At the HSE06 level, F in an interstitial position adjacent to F in an interstitial position in wurtzite gallium nitride (charge -1, spin 1/2, about Cs symmetry, nucleus: Ga with 4 N at 1.96 to 1.97 Å, 1.96 Å from the atom with the most spin) (remark: the isotropic part lacks core polarization) shows a principal ⁶⁹Ga hyperfine value (smallest in size) of -51.9 MHz, a principal ⁶⁹Ga hyperfine value (middle in size) of -53.7 MHz and a principal ⁶⁹Ga hyperfine value (largest in size) of -55.3 MHz.